First-principles data

r²SCAN-L gives MgTi2O4 in Fd-3m (+1% uniaxial strain along [001]) a D(E) averaged from about 0.4 eV below to about 0.4 eV above E_F of 0.625 states/eV per atom, a strain energy E_s of 0.418 meV atom⁻¹ and a uniaxial tensile stress (negative in compression) of 1.473 GPa. r²SCAN gives Nb₂ZnC in P6₃/mmc (+1% biaxial strain in the (10-10) plane) a lowest Γ-point phonon frequency excluding acoustic modes (imaginary reported as negative) of 66.16 cm⁻¹. PBEsol gives D022 VNi3 in I4/mmm (+1.6% uniaxial strain along [001], other dimensions held) (remark: without LO-TO splitting) a highest phonon wavenumber at q = 0 (without LO–TO splitting) of 275 cm⁻¹. HSEsol predicts that TiNi₂ in Fd3̄m has a compression modulus of 219 GPa.